Computed values

[r²SCAN] GaCuZn2Se4 [Amm2, orthorhombic]: energy relative to the I-42m ordering = 45.52 meV per atom
[LDA] HgLi2Br4 [Aem2, orthorhombic] (remark: doubtful: it includes the strain energy of another functional's geometry): energy relative to the I-42m ordering = 17.90 meV per atom